Computed values

r²SCAN+rVV10 predicts that an M-phase (P21/c) Hf0.5Zr0.5O2 (001) film with 2 layers of metal ions and vacuum on both sides (cations ordered in alternating Hf and Zr planes, 2 H2O per surface, in-plane cell area 27 Å²) (remark: not checked against measurements; sensitive to the arrangement of H) has a ⟨d(OH–cation)⟩ for OH shared by 2 cations (lower-vacuum-level surface) of 2.22 angstrom, an average Bader charge q(OH) at sites with 2 nearest-neighbour cations on the face of lower vacuum level of -0.70 e, an average bond length of 1-fold cation-coordinated H2O at the termination with the lower vacuum level of 2.33 angstrom and an average partial charge (Bader) on H2O attached to 1 cation on the face where the vacuum level is lower of 0.02 e.
r²SCAN+rVV10 gives a free-standing (111) slab of polar orthorhombic (Pca21) HfO2 with 2 cation layers (polar axis ∥ c, H2O adsorbed on both sides (4 per side per 45 Å² cell), the positive side losing 1 H⁺ per cell to the negative side) (remark: not checked against measurements) a mean length of the bonds from OH to its 2 coordinating metal ions at the negative polar termination of 2.19 angstrom, an average QTAIM charge of OH with 2 cation neighbors at the surface with negative polarization charge of -0.69 e, a mean Bader charge of H2O bound to no cations (at the polarization's negative face) of -0.01 e, an average M–H2O bond length for H2O attached to 1 metal center at the P− surface of 2.37 angstrom and a mean net charge from Bader analysis of H2O with 1 cation neighbour on the polarisation's negative face of 0.00 e.
r²SCAN+rVV10 gives an M-phase (P21/c) ZrO2 (010) film with 6 layers of metal ions and vacuum on both sides (HCl coverage of 1 per 27 Å² on each side) (remark: not checked against measurements) a mean bond distance from surface OH to its 2 neighbouring cations of 2.15 angstrom and an average Bader charge of surface OH bonded to 2 cations of -0.68 e.